{"compound": "In-Ga-Zn oxide (amorphous, 1:1:2 metal atomic ratio)", "system": "O atom (bonded to 2 In, 1 Ga and 1 Zn; 2.25 Å from the defect) at interstitial H (charge +1; as a hydroxyl; nearest metals Ga at 2.3 Å, Zn at 2.4 Å, Zn at 2.5 Å, Zn at 2.6 Å and In at 3.1 Å)", "method": "HSE06 on r2SCAN geometries", "remark": "such values missed their lab check; a learned potential made the glass", "C_Q(¹⁷O) [MHz]": 3.02}
{"compound": "a-InGaZnO₄ cooled at a rate of 270 × 10¹² K/s", "system": "O atom (bonded to 1 In, 1 Ga and 2 Zn; 3.85 Å from the defect) at an O vacancy holding one H (charge +1; as H on metal; the missing O was bonded to 1 In, 1 Ga and 2 Zn; nearest metals Ga at 1.9 Å, In at 2.2 Å, Zn at 2.3 Å, Zn at 2.5 Å and Zn at 3.6 Å)", "method": "HSE06 on r2SCAN geometries", "remark": "such values missed their lab check; a learned potential made the glass; includes a lasting rearrangement of the glass", "C_Q(¹⁷O) [MHz]": -2.69}
{"compound": "amorphous In-Zn oxide (In:Zn = 1:2)", "system": "O atom (bonded to 1 In and 3 Zn; 3.05 Å from the defect) at interstitial H (charge -1; as H on metal; nearest metals Zn at 1.6 Å, Zn at 1.8 Å, Zn at 2.3 Å, Zn at 3.1 Å and In at 3.3 Å)", "method": "r2SCAN", "remark": "such values missed their lab check; a learned potential made the glass; usually not the lowest form at this charge; includes a lasting rearrangement of the glass", "C_Q(¹⁷O) [MHz]": 2.30, "quadrupolar asymmetry parameter η_Q": 0.25}
{"compound": "In-Ga-Zn oxide (amorphous, 1:3:2 metal atomic ratio)", "system": "O atom (bonded to 1 In and 3 Zn at 1.95 to 2.06 Å), defect-free, quenched sample 1", "method": "HSE06 on r2SCAN geometries", "remark": "such values missed their lab check; a learned potential made the glass", "C_Q(¹⁷O) [MHz]": -3.12}
{"compound": "amorphous In-Ga-Zn oxide (In:Ga:Zn = 3:1:2)", "system": "O atom (bonded to 2 In and 2 Zn at 2.01 to 2.23 Å), defect-free, quenched sample 7", "method": "LAK on r2SCAN geometries", "remark": "such values missed their lab check; a learned potential made the glass", "C_Q(¹⁷O) [MHz]": 1.51}
{"compound": "amorphous In-Ga-O with In:Ga = 2:1", "system": "O atom (bonded to 3 In and 1 Ga at 1.88 to 2.50 Å), defect-free, quenched sample 2", "method": "r2SCAN", "remark": "such values missed their lab check; a learned potential made the glass", "C_Q(¹⁷O) [MHz]": -1.65, "quadrupolar asymmetry parameter η_Q": 0.69}
{"compound": "In-Ga-Zn oxide (amorphous, 2:2:1 metal atomic ratio)", "system": "O atom (bonded to 2 In, 1 Ga and 1 Zn at 1.93 to 2.15 Å), defect-free, quenched sample 3", "method": "HSE06 on r2SCAN geometries", "remark": "such values missed their lab check; a learned potential made the glass", "C_Q(¹⁷O) [MHz]": 2.82}
{"compound": "In-Ga-Zn oxide (amorphous, 1:1:4 metal atomic ratio)", "system": "O atom (bonded to 2 In and 2 Zn; 2.70 Å from the defect) at interstitial H (charge -1; as H on metal; nearest metals Zn at 1.7 Å, In at 1.8 Å, Zn at 2.6 Å, Ga at 3.2 Å and Zn at 3.2 Å)", "method": "LAK on r2SCAN geometries", "remark": "such values missed their lab check; a learned potential made the glass; usually not the lowest form at this charge", "C_Q(¹⁷O) [MHz]": -2.61}